orthorhombic GaAlB2N4 (space group Pmm2)
functional: rev-vdW-DF2
lattice parameter a: 2.933 Å
b lattice parameter: 5.495 Å
unit-cell parameter c: 5.073 Å
density: 3.540 g/cc
average distance from each atom to its closest neighbor: 1.685 Å

tetragonal gold bismuth zirconium oxide AuBiZr2O6 (space group P4/mmm), at 6 GPa
functional: DFT-PBEsol
atomic volume: 13.1 Å^3/atom